Formula, Theory, Remark, Result
"rhombohedral PrAlO3 (10-14)/tetragonal CuGaS2 (110) junction, coincidence cell 2", r2SCAN+rVV10, -, work of separation 0.740 J/m²; shortest distance across 1.94 Å; interface dipole -1.07 eV
"Fm-3m TiN(100) on P63/mmc CaIn2P2(10-10), fit 2", r2SCAN+rVV10, this method failed a lab check: work of separation, work of separation 0.605 J/m²
InOCl on PtSTe, r2SCAN+rVV10 with HSE06 band edges, -, electron barrier from the lower sheet into the upper -0.663 eV
hexagonal WSe2 (0001)/cubic Li2Se (111) junction, r2SCAN+rVV10, -, work of separation 0.297 J/m²; shortest distance across 2.96 Å; interface dipole 0.0698 eV